According to detailed balance with unit sticking on rev-vdW-DF2, Al(C2H5)F2 adsorbed on Al-terminated D023-ZrAl3(110) (remark: this method missed its lab check on binding energies) has a base-10 logarithm of the desorption rate constant in s⁻¹ at 200 °C of -3.5, a base-10 logarithm of the desorption rate constant in s⁻¹ at 300 °C of 0.2 and a base-10 logarithm of the desorption rate constant in s⁻¹ at 400 °C of 2.8.
According to DFT-LDA, the antipolar Pbca phase of HfO2 with La and V substituted on 3.12% and 3.12% of the cation sites, respectively (zero stress, one Hf30LaVO64 special quasirandom structure (SQS)) (remark: not checked against measurements) has a shortest axis of the pseudocubic unit cell of 4.959 angstrom, a pseudocubic lattice parameter bpc, with apc ≤ bpc ≤ cpc of 5.011 angstrom and a longest pseudocubic lattice parameter of 5.180 angstrom.
At the hybrid DFT (HSE06) level, the vacancy–N complex (V_{O}–N_{O}) in theta-Al2O3 (charge 0, spin 1/2, on the O site with 3 Al at a mean 1.83 Å and the O site with 4 Al at a mean 1.93 Å, about Cs symmetry, nucleus: N with 4 Al at 1.83 to 1.92 Å, part of the defect, 4.12 Å from the atom with the most spin) (remark: this charge is never the stable one) shows a p-projected spin magnetization within the atom's PAW sphere of 0.025 electrons.
At the r2SCAN ΔSCF on r2SCAN+rVV10 geometries level, a surface Ti atom (bonded to 5 O, and to N of the adsorbate; 0.7 Å below the adsorbate-free surface's top heavy atom; one of 2 alike) beside intact adsorbed SiH(NMe2)3 on clean anatase TiO2(101) (coverage 0.86 × 10¹⁴ cm⁻²) (remark: its lab check passed, but had no case like this; at best metastable, as a reacted form is lower; less sure, as electrons probably drifted into a level that the hole pulls down; less sure for a transition metal in a compound) shows a titanium 2p3/2 core-electron binding energy shift (ΔCEBE) from the same level in the substrate of -0.10 eV and a final-state contribution to the Ti 2p3/2 core-level shift relative to the substrate peak of 0.02 eV.
According to DFT (r2SCAN), an O atom (bonded to 3 In; 2.08 Å from the defect) at an O vacancy holding two H (charge +2; as one H on metal and a hydroxyl; the missing O was bonded to 1 In and 2 Ga; nearest metals Ga at 1.9 Å, Ga at 2.2 Å, In at 2.8 Å, In at 3.4 Å and In at 3.5 Å) in amorphous InGaZnO_x (In/Ga/Zn molar ratio 3/1/1) (remark: such values missed their lab check; a learned potential made the glass) has a ¹⁷O QCC (C_Q) of 3.33 MHz and a ηQ of 0.43.
At the r2SCAN+rVV10 level, Pt_2 cluster on Si(111):H with each top-layer Si atom bonded to one H (lowest-energy motif found, surface reactions not excluded) (remark: this method missed its lab check; it reacts with the surface, and a lower structure may well be missing) shows a −E_form per atom of the adsorbed cluster, relative to isolated adatoms (positive = stable) of 0.15 eV and a formation energy per atom with respect to bulk metal of 1.04 eV.
At the HSE06 (partly with r2SCAN force constants) + T-matrix and Boltzmann transport level, a B-on-Zn substitution in indium gallium zinc oxide (R3m) (ordered approximant, net defect charge +1 e, 1×10²⁶ defects/m³, e-ph scattering omitted) (remark: the same calculation in r2SCAN missed its lab check on dopants that give free carriers; the defect's scattering is probably a little low; the real, disordered material conducts heat much less well) shows a defect contribution to the mean phonon scattering rate at 0.5 THz of 0.041 ns⁻¹ and a defect contribution to the mean phonon scattering rate at 1 THz of 1.0 ns⁻¹.
According to LAK on r2SCAN geometries, an O atom (bonded to 3 In and 1 Zn at 1.98 to 2.25 Å) in a-In-Zn-O (cation ratio In:Zn = 5:1) (sample 7, generated by quenching, no defect introduced) (remark: such values missed their lab check; a learned potential made the glass) has a ¹⁷O QCC (C_Q) of 1.60 MHz.
At the HISS level, an O vacancy near the interface of amorphous SiO2 on one-layer MoS2 (3.5 Å from interface 2 in a-SiO2, coordinated by 2 Si) (remark: one site in one model; shallow levels aren't counted; includes a wider rearrangement of the stack) shows a most stable charge state for EF at the valence band maximum of monolayer MoS2 of 2 e and a most stable charge state for EF at the CBM of single-layer MoS2 of 0.00 e.
At the ωB97M-V/SMD//B3LYP-D4 level, the second intermediate in the aqueous cleavage of the B-O bond of B(OH)2-OSi(OH)3 (a cluster model of borosilicate glass) by water (2 further explicit waters, in pure water, associative path; at this point: adduct) shows a Wiberg bond order (WBO) of the boron–oxygen bond to the leaving group of 0.48, an IAO-derived charge of the boron center of 0.92 e and an IAO partial charge of the leaving oxygen atom of -0.78 e.
According to DFT (r2SCAN), Ta on the Ga site (Ta_{Ga}) in zinc-blende GaAs (#216) (total magnetic moment 1 μB for q = +1 and 2 μB for q = 0) (remark: such values missed their lab check) has an emission FWHM at 0 K for electron capture in charge state +1 of 0.10 eV and a photoluminescence linewidth at 0 K for recombination of a valence-band hole with the defect in charge state 0 of 0.10 eV.
According to PBEsol on HSE06 geometries, the F–vacancy complex (F_{i}–V_{Ge}) in diamond-cubic Ge (at the measured lattice, charge -1, spin 1, about Cs symmetry, nucleus: Ge with 4 Ge at 2.45 to 2.47 Å, 4.17 Å from the atom with the most spin, mean of 2 alike) (remark: the ground state is unsure; probably depends on the cell's size; not a gapped ground state in this method; the isotropic part lacks core polarization) has an a_iso(⁷³Ge) of -6.21 MHz and a ⁷³Ge anisotropic hf coupling A_aniso (A∥ = A_iso + 2A_aniso) of -0.81 MHz.
According to r2SCAN+rVV10, the reaction Si-N + CH3OH → Si-OCH3 + H-N of one molecule with one Si-N bond in amorphous SiOCN with 11% H (modelled as Si40O40N18C10H14) (at one 1.74 Å bond picked for a low transition state, with the attacked Si bonded to 1 O and 3 N, and the leaving N to 3 Si at angles of 110° and 115° to the bond, at the transition state) (remark: the glass is a bond-switching model; the attacked bond doesn't fully break) has an imaginary normal-mode frequency with the remainder of the glass matrix immobilized of 917 cm-1, a Si–N distance (attacked atom to leaving atom) of 1.88 angstrom, a r(Si_attacked–O_molecule) of 1.91 angstrom, an O–H distance (O from the molecule, H the transferred atom) of 1.27 angstrom and a N(leaving)–H(transferred) distance of 1.23 angstrom.
According to DFT (r2SCAN), Sb on the Rh site (Sb_{Rh}) in RhSi (#62) has a net Bader charge of antimony of 0.23 e, a μ(Sb) of 0 μ_B, a V_rel of 12.8 Å3, a minimum Sb-Si distance of 2.64 angstrom and a minimum Sb-Rh distance of 2.82 angstrom.
According to HSE06//r2SCAN+rVV10, initially bare monoclinic WO3(001), after adsorbing 1.8 HF per nm² (1.08 nm² cell) has a vacuum level offset between the modified and unmodified surfaces (modified minus unmodified), referenced to the bulk-like region of the slab of 0.12 eV.
At the DFT (PBEsol) level, (Al, V)-codoped t-Hf0.5Zr0.5O2 (P42/nmc) with dopants on 9.38% and 9.38% of cation sites, respectively (zero stress, one Hf13Zr13Al3V3O64 special quasirandom structure (SQS)) (remark: the same calculation in r2SCAN+rVV10 missed its lab check; the tetragonal cell is distorted, and is tetragonal only on average) shows a ΔE vs. Pca2_1 of -43.2 meV per formula unit.
According to harmonic transition-state theory on rev-vdW-DF2, the reaction Si3H8* → SiH3SiHSiH3* + H* on Si-terminated tetragonal MoSi2(112) precovered with 1.8 C6H6 per nm² (1.65 nm² cell) (remark: this method missed its lab check on clean surfaces' barriers; an adsorbed state may be short-lived) has a log10 of the reverse reaction rate per site in s⁻¹ at unit coverages and 300 °C of 0.4.
According to DD-r2SCAN, Al on Si's site next to B on Si's site in 3C-SiC (F-43m) (in its lowest form at each charge) (remark: not checked against measurements) has a lowest principal elastic dipole moment at charge -1 and EF = Ev (positive sign: defect expands the lattice) of -6.4 eV, an intermediate principal component of the defect elastic dipole in charge state -1, Fermi energy at the valence-band maximum, positive for a defect that expands the host of -2.6 eV and a highest principal component of the elastic dipole tensor, P_max (charge state -1, Fermi level at the valence band maximum, positive for expansion of the host) of -1.5 eV.
According to PBEsol ΔSCF on r2SCAN+rVV10 geometries, a surface In atom (bonded to H and 3 P; 0.1 Å below the adsorbate-free surface's top heavy atom) beside the adsorbed product of the step H2 → H* + H* (H2 dissociates at a bond to H) on bare InP(110) (coverage 0.68 per nm²) (remark: its lab check passed, but had no case like this; the product may have lower forms) has an indium 3d5/2 core-electron binding energy shift (ΔCEBE) from the same level in the substrate of -0.15 eV.
At the DFT (r2SCAN) level, bromine-doped CdTe (F-43m) with a dopant concentration of 9.0×10²⁰ atoms/cm³ (6.25% of the tellurium replaced) (ordered doping with neutral centers, lattice parameters constrained to undoped r2SCAN+rVV10 values, excluding spin-orbit coupling) (remark: not checked against measurements; the Fermi level is uncertain; the sampled k-points may miss some valleys) shows a Fermi energy EF above the conduction-band minimum (CBM) of 1.125 eV.
According to optB88-vdW on rev-vdW-DF2 geometries, an ordered monolayer of the amine C18H39N (R-NH2 → RNH2*, R = octadecyl) on rutile GeO2, clean (110) surface (molecular coverage 4.2 nm⁻², 3 per periodic cell) (remark: not checked against measurements; sensitive to the slab's thickness; not every molecule is bonded to the surface) has a per-molecule reaction energy ΔEr (from the uncoated surface and gaseous reactant, ΔEr < 0 favorable) of -3.47 eV.
At the DFT (r2SCAN) level, an O atom (bonded to 4 Zn; 3.17 Å from the defect) at an O vacancy holding two H (charge 0; as two H on metals; the missing O was bonded to 1 Ga and 3 Zn; nearest metals Ga at 1.7 Å, Zn at 2.2 Å, Zn at 2.4 Å, Zn at 2.5 Å and Zn at 3.3 Å) in a-Ga-Zn-O (cation ratio Ga:Zn = 1:2) (remark: such values missed their lab check; a learned potential made the glass; includes a lasting rearrangement of the glass) shows a ¹⁷O QCC (C_Q) of -2.01 MHz and a ηQ of 0.34.
At the DFT (PBEsol) level, the band of the antisymmetric Mo-C stretch of C bonded to Mo and O (3 modes per cell) at the reacting site after the step Mo(CO)6 → Mo(CO)5* + CO* on pristine Cu(111) (cell area 0.9 nm²) (remark: such values missed their lab check in r2SCAN+rVV10; the product may have lower forms) shows an intensity-weighted mean harmonic frequency of 400 cm-1.
According to r2SCAN+rVV10, a bilayer of GaSe-type Ga2SeTe (Se-Ga-Ga-Te from the bottom) in AbbA CaaC stacking (stacking sequence read from the bottom up, capital letters denote anions) (remark: not checked against measurements) has a VB edge position at Γ relative to E_vac on the upper side of -5.019 eV, a share of the VBM partial charge density in layer 1 from the bottom of 100 %, a share of the VBM partial charge density in layer 2 from the bottom of 0.00 %, a CBM at Γ vs. vacuum (top surface) of -3.689 eV, a layer 1 character of the conduction-band minimum (bottom layer = 1) of 18 % and a layer 2 character of the conduction-band minimum (bottom layer = 1) of 82 %.
At the hybrid DFT (HSE06) level, Zn_Al defect near the interface between amorphous Al2O3 and the amorphous InGa3Zn2O8 beneath it (0.2 Å from interface 2 in a-Al2O3, coordinated by 4 O) (remark: one site in one model; a metastable level; this method missed its lab check) shows an ε(0/-1) − E_VBM, a-InGa3Zn2O8 of 1.38 eV, a trap level (0/-1) below EC of a-InGa3Zn2O8 of 1.48 eV, an ε(0/-1) − E_VBM, a-Al2O3 of 1.01 eV and a trap level (0/-1) below EC of a-Al2O3 of 4.42 eV.
At the rev-vdW-DF2 level, Rh(EtCp)(cod) adsorbed on Rh(111) precovered with 7.6 O per nm² (1.57 nm² cell, cod: 1,5-cyclooctadiene) (remark: this method missed its lab check on clean surfaces; includes a transfer of charge that depends on the cell, and is probably overstated; the layer has a lower arrangement that the search missed; the search may have missed a lower arrangement of the layer; it binds differently on the clean surface) shows a change in adsorption energy relative to the clean surface (positive = weaker binding) of 0.21 eV.
At the r2SCAN+rVV10 level, one triplet O2 molecule in a-ZrSiO4 (at one cell's bottleneck, in a ring of 2 Zr, 3 Si and 5 O atoms, centred 1.89 Å from the nearest atom of the undisturbed glass, closest contact O to O 2.21 Å, at the transition state) (remark: a learned potential made the glass; the search can miss sites where the gas takes an electron or reacts) shows a maximum guest harmonic frequency in the frozen-host approximation of 1410 cm-1, a 2nd highest harmonic vibrational wavenumber of the guest in the rigid glass of 360 cm-1, a 3rd highest harmonic vibrational wavenumber of the guest in the rigid glass of 270 cm-1, a 4th highest harmonic frequency of the guest (host atoms fixed) of 240 cm-1 and a 5th highest harmonic frequency of the guest (host atoms fixed) of 200 cm-1.
At the DFT (r2SCAN) level, an O atom (bonded to 1 In and 2 Zn; 2.63 Å from the defect) at interstitial H (charge +1; as a hydroxyl; nearest metals Ga at 2.2 Å, Zn at 2.4 Å, Zn at 2.6 Å, Ga at 2.9 Å and In at 2.9 Å) in amorphous InGaZnO_x (In/Ga/Zn molar ratio 2/1/3) (remark: not checked against measurements; a learned potential made the glass; without the cell's charged background, about 0.2 eV higher per unit of positive charge; with the core hole its sign may differ) shows an O 1s BE shift (initial state only) vs. mean O BE of the defect-free film of -0.33 eV and an initial-state ΔBE(O 1s) vs. the same atom without the defect of 0.07 eV.
At the hybrid DFT (HSE06) level, the Hf–C complex (Hf_{Si}–C_{O}) in quartz (SiO2) (#154) (lowest-energy configuration for each charge state) (remark: the pair may not be bound; the supercell may bias an open shell's anisotropy; not checked against measurements) shows a formation energy sensitivity to equibiaxial tensile strain in the (001) plane for the defect with charge 0, ∂E_form/∂ε of -128 meV/%, a lowest slope of formation energy vs. tensile strain among defect orientations, uniaxial stress along [100], charge 0 of -107 meV/% and a strain sensitivity of the defect formation energy under [100] uniaxial tensile stress, signed maximum over orientations (q = 0) of 12 meV/%.
According to r2SCAN molecular dynamics, one impact of a neutral 50 eV Ar atom on fluorinated monoclinic HfO2(-111) surface with 18.3 F atoms per nm² (θ = 0°, impact point 0.1 Å from the uppermost Hf atom, impact parameter 0.54 Å to an F at +1.8 Å and 0.10 Å to an Hf at 0 Å relative to the top, Ts = 0 K) (remark: one trajectory, not a mean) has a maximum depth d_max of Ar below the topmost host atom (negative above it) of -1.54 angstrom, a minimum over time of the distance from the projectile to the nearest F atom of 1.37 angstrom, a minimum over time of the distance from the projectile to the nearest Hf atom of 1.89 angstrom and a minimum over time of the distance from the projectile to the nearest O atom of 1.98 angstrom.
According to transition-state theory with Eckart tunneling on r2SCAN-D4//ωB97X-D3(BJ), the formation of RhH(CH2CHCH2)F(CO) from Rh(CH2CHCH2)(CO) and HF by gas-phase oxidative addition (remark: the same calculation in ωB97M-V missed its lab check on rates; may be far slower at low pressure) has a decadic logarithm of the reaction rate constant in cm³ per molecule per second at 100 °C in the high-pressure limit of -14.0, a decadic logarithm of the reaction rate constant in cm³ per molecule per second at 200 °C in the high-pressure limit of -13.8, a decadic logarithm of the reaction rate constant in cm³ per molecule per second at 300 °C in the high-pressure limit of -13.6 and a decadic logarithm of the reaction rate constant in cm³ per molecule per second at 400 °C in the high-pressure limit of -13.5.
At the binary-encounter-Bethe (BEB) theory on G0W0 levels//ωB97X-D3(BJ) level, gaseous Ir(EtCp)(CO) (name: carbonyl(ethylcyclopentadienyl)iridium) (remark: not checked against measurements; a ground state's spin is unsure) shows a maximum of the total ionization cross section σ_ion(E) for electron collisions of 28.2 Å² and a position of the maximum in the electron ionisation cross-section of 73 eV.